Calculated properties

Ru [P63/mmc], jump of one solute Pt atom into a neighboring Ru vacancy, 2.64 Å jump with fractional vector 0.33, 0.67, 0.5 / RPBE (remark: not checked against measurements) / migration barrier: 2.11 eV